When O substituting for N next to C substituting for Si in β-Si3N4 (charge -2, spin 1/2, on the N site with 3 Si at a mean 1.74 Å, about C1 symmetry, nucleus: N with 1 C at 1.46 Å and 2 Si at 1.74 Å, 1.46 Å from the atom with the most spin) is calculated with HSE06, the principal ¹⁴N hyperfine value (smallest in size) is 4.94 MHz, the principal ¹⁴N hyperfine value (middle in size) is -6.12 MHz, the principal ¹⁴N hyperfine value (largest in size) is -7.03 MHz and the core-polarization part of the isotropic ¹⁴N hyperfine coupling is -2.95 MHz.